Calculated properties

| formula | system | theory | rise of the GaF (at 11.8 fs) [Å] | rise of the GaF (at 22.3 fs) [Å] | rise of the GaF (at 35.8 fs) [Å] | rise of the GaF (at 53.8 fs) [Å] | rise of the GaF (at 77.8 fs) [Å] | rise of the GaF (at 115.3 fs) [Å] |
|---|---|---|---|---|---|---|---|---|
| GaN(10-10), with one F on each top Ga and one H on each top N | recoil ejection of GaF from the surface, kick along the outward normal to the group GaF as a whole, which has 3 Ga-N bonds to the surface and whose Ga lies 1.60 Å below the highest atom, 0.99 nm² cell at 0 K, one trajectory after a recoil of 11.17 eV | r2SCAN molecular dynamics | 0.570 | 1.02 | 1.51 | 2.02 | 2.51 | 3.02 |